Simulation summary

TiSi₃O₈ in P3, trigonal, neutral Va_O (site 4 of 4), 36-atom host supercell, chemical potentials taken from the elemental phases
functional: r2SCAN+D3(BJ)
remark: doubtful: the cell isn't fully relaxed
defect formation enthalpy ΔH_f: 5.7 eV

ordered Sn₀.₅Ge₀.₅Te in Cm, monoclinic, neutral Sn_Ge (site 3 of 4), 48-atom host supercell, chemical potentials taken from the elemental phases
functional: HSE06
defect formation enthalpy ΔH_f: -0.4 eV

Pd₃Sb₂ in Ibam, orthorhombic, neutral Pdᵢ, supercell of 30 atoms, under palladium-rich conditions
functional: r2SCAN+SOC
remark: doubtful: it includes the strain energy of another functional's geometry
defect formation enthalpy ΔH_f: 0.4 eV

BaIr₄Ge₆ in I-42m, tetragonal, neutral Va_Ge (site 1 of 2), 33-atom host supercell, chemical potentials taken from the elemental phases
functional: PBEsol
remark: doubtful
defect formation enthalpy ΔH_f: 1.3 eV

Pd6AuIn8 in R-3, neutral Pd vacancy, 30-atom cell, from the pure elements
functional: HSE06
remark: doubtful: it includes the strain energy of another functional's geometry
defect formation enthalpy ΔH_f: 1.7 eV

mercury pyroantimonate pyrochlore, neutral Va_O (2-fold site), 44-atom host supercell, chemical potentials taken from the elemental phases
functional: r2SCAN
defect formation enthalpy ΔH_f: 3.5 eV

Li₄HF₃ in Pm-3m, cubic, neutral Va_H, 32-atom host supercell, chemical potentials taken from the elemental phases
functional: PBEsol
defect formation enthalpy ΔH_f: 1.9 eV

NbTi₂Mo₂S₁₀ in Cm, monoclinic, neutral Va_Ti (site 2 of 2), 30-atom host supercell, chemical potentials taken from the elemental phases
functional: HSE06+D3(BJ)
remark: doubtful: it includes the strain energy of another functional's geometry
defect formation enthalpy ΔH_f: 6.3 eV

ZrCo₃Ni₃Ge₆ in P31m, trigonal, neutral Va_Co, 39-atom host supercell, chemical potentials taken from the elemental phases
functional: HSE06
remark: doubtful: it includes the strain energy of another functional's geometry
defect formation enthalpy ΔH_f: 0.8 eV

MgRhPdGa in F-43m, cubic, neutral Va_Pd, 32-atom host supercell, chemical potentials taken from the elemental phases
functional: HSE06
remark: doubtful: it includes the strain energy of another functional's geometry
defect formation enthalpy ΔH_f: 1.7 eV

NaO2Br in P21/c, neutral O vacancy (4-fold site), 32-atom cell, from the pure elements
functional: r2SCAN+rVV10
defect formation enthalpy ΔH_f: 0.2 eV

InGa₂Al₂P₅ in I-4m2, tetragonal, neutral Va_P (next to 2 Al and 2 Ga), 30-atom host supercell, chemical potentials taken from the elemental phases
functional: MACE-MPA-0 (machine-learned potential)
remark: doubtful
defect formation enthalpy ΔH_f: 3.2 eV

Pd₆CuGa in P4/mmm, tetragonal, neutral Cu_Pd (site 1 of 2), 32-atom host supercell, chemical potentials taken from the elemental phases
functional: r2SCAN+SOC
defect formation enthalpy ΔH_f: 0.0 eV

AgCu2Zn3 in P4/mmm, neutral Ag-on-Zn antisite (14-fold site), 24-atom cell, from the pure elements
functional: SevenNet-0 (machine-learned potential)
defect formation enthalpy ΔH_f: 0.4 eV

ScSeCl, neutral Va_Se in a sheet, 36-atom host supercell, chemical potentials taken from the elemental phases
functional: PBEsol
defect formation enthalpy ΔH_f: 3.7 eV

Pb3SSe2 in C2/c, neutral Se interstitial, 36-atom cell, from the pure elements
functional: r2SCAN+rVV10
defect formation enthalpy ΔH_f: 1.7 eV

Co₃Ga₃Ge in R-3m, rhombohedral, neutral Va_Ga, 28-atom host supercell, chemical potentials taken from the elemental phases
functional: PBEsol
defect formation enthalpy ΔH_f: 1.5 eV

ScBi₃S₆ in P2₁/m, monoclinic, neutral Bi_Sc, 40-atom host supercell, chemical potentials taken from the elemental phases
functional: r2SCAN
defect formation enthalpy ΔH_f: 4.0 eV

TiZr₂TaSe₈ in C2/m, monoclinic, neutral Va_Se (site 4 of 4), 24-atom host supercell, chemical potentials taken from the elemental phases
functional: optB88-vdW
remark: doubtful: it includes the strain energy of another functional's geometry
defect formation enthalpy ΔH_f: 3.4 eV

Sn3Si4C3 in P1, neutral C vacancy (site 3 of 3), 30-atom cell, from the pure elements
functional: AM05
remark: doubtful: it includes the strain energy of another functional's geometry
defect formation enthalpy ΔH_f: 0.5 eV

LaF2I in R-3m, neutral F vacancy (6-fold site), 32-atom cell, from the pure elements
functional: r2SCAN
remark: doubtful: it includes the strain energy of another functional's geometry
defect formation enthalpy ΔH_f: 6.3 eV

Fe₇Ni in R-3m, rhombohedral, neutral Va_Fe (site 3 of 4), supercell of 32 atoms, under iron-rich conditions
functional: WC
remark: doubtful: it includes the strain energy of another functional's geometry
defect formation enthalpy ΔH_f: 2.3 eV

Sc₂Pd₈Te in P4/mmm, tetragonal, neutral Hᵢ, 33-atom host supercell, chemical potentials taken from the elemental phases
functional: PET-OMat-S (machine-learned potential)
defect formation enthalpy ΔH_f: 0.1 eV

PbSnSe₂ in P-1, triclinic, neutral Va_Pb, 32-atom host supercell, chemical potentials taken from the elemental phases
functional: r2SCAN+SOC
remark: doubtful: it includes the strain energy of another functional's geometry
defect formation enthalpy ΔH_f: 1.0 eV